DFT results

When an Sb atom occupying an Ti site in amorphous Ti$_{42}$Si$_{8}$N$_{50}$ (mean value over the sites sampled) is calculated with r2SCAN (remark: not checked against measurements; a learned potential made the glass; some hops differ from the host atom's; other atoms move most in some hops; sites were chosen for an easy hop of the host's atom), the vacancy-assisted diffusion activation energy measured from the Ti self-diffusion value (difference of migration barriers, less the binding to the vacancy) is -0.58 eV.